1. KNaMn2Fe2As4 (Cmm2): SevenNet-0 (machine-learned potential) formation energy from the elements -0.30 eV/atom
2. CdZnW2O8 (P2): MS2 computed E_g 3.05 eV
3. TiTaO4 (Cmmm), (010) surface, 13.5 Å film: r2SCAN+rVV10 net magnetization 0.12 μ_B/atom
4. RuCuAl4 (R-3m): PET-OMat-S (machine-learned potential) Voigt–Reuss–Hill shear modulus 30.93 GPa, polycrystalline Young's modulus (Hill) 84.48 GPa, C11 144.8 GPa, C12 82.24 GPa, C13 81.83 GPa, C33 163.4 GPa